* GaN channel with an amorphous In$_{0.5}$Mg$_{0.5}$O$_{0.76}$N$_{0.33}$ dielectric: r2SCAN (remark: a learned potential made the glass) insulator density 5.070 g/cm³, insulator's optical permittivity 5.028